CoNiB (space group Fmmm) was studied in SevenNet-l3i5 (machine-learned potential), where its K_0 equals 245 GPa.